First-principles data

With HSE, we obtain for Na7BiMg2HgTeO12 (P2) (temperature: 300) a c-axis lattice thermal conductivity at room temperature from the Boltzmann transport equation with HSE06 of 1.85 W/m-K.
Calculations on SrLaAl3O7 (Cmm2) with r²SCAN yield a shear modulus of elasticity of 59 GPa and a Young's modulus of elasticity of 151 GPa.
With r²SCAN, we obtain for Fe8Co3Ni (P-3m1) a mean atomic volume of 11.5 Å3/atom.
With strained cells' stresses (r2SCAN), we obtain for Cd2Te3O8 (P1) a longitudinal modulus M passed to AMSET of 51 GPa.